Computed values

hydroxylated monoclinic HfO<sub>2</sub>(001), with 7.6 bridging OH per nm², etch step *Hf + *OH + HF(g) + HF(g) → *Hf-F + HF(g) + H2O(g) (HF turning OH into H2O, with a second HF as the proton's relay), lateral cell area of 1.06 nm² | RPBE//r2SCAN+rVV10 (remark: not checked against measurements; a better way to the gas may need less) | total desorption energy of both gaseous products: 0.73 eV